Crystal; Case; Functional; Remark; Nuclear quadrupole coupling constant C_Q of ⁷¹Ga [MHz]
amorphous InGaZnO₄ generated with a cooling rate of 3 K/ps; "Ga atom (bonded to 5 O; 3.76 Å from the defect) at interstitial H (charge -1; as a hydroxyl; nearest metals Ga at 2.4 Å, Zn at 2.5 Å, Ga at 2.5 Å, Zn at 2.7 Å and Zn at 2.8 Å)"; HSE06 on r2SCAN geometries; "such values missed their lab check; a learned potential made the glass; it may ionize in a larger cell; metals trap two of the electrons, and in HSE06 such forms are almost never as stable as charge +1; includes a lasting rearrangement of the glass"; -10.1